First-principles data

DFT (r2SCAN) run on cubic ordered ThAs₀.₂₅P₀.₇₅ in Im-3m, #229, Ge_As, sublattice concentration 1/4 finished: unit-cell edge length a = 7.165 Å, average distance from the dopant site to its 8 nearest neighbors = 3.090 Å, relative change in mean atomic volume = 0.147 %